trigonal CrHoTeO$_6$ (P$\bar{3}$1c, no. 163)
functional: r²SCAN+U
E$_f$: -2.4 eV/atom

triclinic magnesium zirconium tin oxide (MgZrSnO$_4$) (P$\bar{1}$, no. 2)
functional: r²SCAN+rVV10
E$_f$: -2.8 eV/atom

orthorhombic Ti$_7$B$_{10}$C$_2$ (Immm, no. 71)
functional: DFT (r2SCAN)
average volume per atom: 9 A^3/atom

YB6 (Pm-3m)
functional: DFT (r2SCAN)
ρ: 3.73 g/cc
ΔE vs. competing phases: 13 meV atom⁻¹
cohesion energy: 6.36 eV/atom
total DOS at the Fermi energy: 0.11 per eV per atom
measured: density = 3.72 g/cm³ (cubic)

InTi2N3 (P-3m1)
functional: DFT (r2SCAN)
magnetization M: 0.0 Bohr magnetons per atom

hexagonal strontium oxide (SrO$_2$) (P$\bar{6}$m2, no. 187), wavelength: 589
functional: hybrid DFT (HSE06)
n(589 nm, HSE06): 1.68
double refraction at 589 nm calculated from HSE06 hybrid-functional bands: 0.176

orthorhombic lithium magnesium iron oxide (Li$_2$MgFeO$_4$) (Pmn2$_1$, no. 31)
functional: PBEsol+DMFT at 600 K
magnetic-ion share of the DMFT DOS at the gap edge where that share is smaller (0 if gapless or if a wide band sets the gap): 43 %

RhSiSb (C2/m)
functional: r²SCAN+rVV10
ρ: 7.24 g/cc
ΔE vs. competing phases: 100 meV atom⁻¹
cohesion energy: 4.96 eV/atom
total DOS at the Fermi energy: 0.34 per eV per atom

trigonal aluminum titanium nitride (AlTi$_3$N$_5$) (P3m1, no. 156)
functional: DFT (r2SCAN)
average volume per atom: 11 A^3/atom

MnZn2As2 (Ibam)
functional: DFT (r2SCAN)
average volume per atom: 20 A^3/atom

Li3Sr2CaBi3 (P63/mcm)
functional: hybrid DFT (HSE06)
calculated energy gap: 1.0 eV

La3MoS6 (P21/m)
functional: r²SCAN+rVV10
calculated minimum direct band gap: 0.72 eV

orthorhombic yttrium gallium nitride (YGa$_4$N$_5$) (Pca2$_1$, no. 29)
functional: DFT (r2SCAN)
calculated minimum direct band gap: 1.40 eV

tetragonal WBa$_2$PN$_5$ (P4/nmm, no. 129)
functional: DFT (r2SCAN)
ρ: 6.81 g/cc
ΔE vs. competing phases: 348 meV atom⁻¹
cohesion energy: 5.04 eV/atom
total DOS at the Fermi energy: 0.20 per eV per atom

tetragonal yttrium tin vanadium sulfide (YSnVS$_5$) (P4/nmm, no. 129)
functional: r²SCAN+rVV10
E$_f$: -1.1 eV/atom

monoclinic sodium osmium antimonide (Na$_3$Os$_2$Sb$_5$) (Pc, no. 7), spin polarisation off
functional: DFT (r2SCAN)
ρ: 7.38 g/cc
cohesion energy: 3.38 eV/atom